DFT results

tetragonal SnH₈ (I4̄m2), P = 1 GPa | r2SCAN+D3(BJ) (remark: doubtful) | hole mass (harmonic mean over directions) 1.595 m_e
monoclinic ordered Cd₀.₅Mg₀.₃₇₅Zn₀.₁₂₅S₀.₂₅Te₀.₇₅ (Cm) | GGA-PBEsol | hole mass (harmonic mean over directions) 0.302 m_e
Rb6O2ClBr (Cmmm) | GGA-PBEsol | hole mass (harmonic mean over directions) 1.129 m_e
tetragonal Al₃AgAs₂Se₂ (P4̄m2) | r2SCAN+D4 | hole mass (harmonic mean over directions) 0.420 m_e